With HSE06 hybrid DFT, we obtain for Ba2SrCaC4O12 [Pm] a Ca–neighbour distance averaged over the 7 closest atoms of 2.432 Å and a Sr–neighbour distance averaged over the 7 closest atoms of 2.512 Å.